When HfTiN2 [C2] (-1.2% biaxial strain in the (001) plane) is calculated with PET-MAD-S 1.6 (machine-learned potential), the cell volume per atom is 10.5 Å³/atom.